| crystal | symmetry | functional | softest optical mode frequency at q = 0 (negative if unstable) [1/cm] |
|---|---|---|---|
| B3NPAs | P3m1, no. 156 | GGA-PBE | 151.8 |
| VCoSi | F-43m, no. 216 | PET-OMat-S (machine-learned potential) | 296.1 |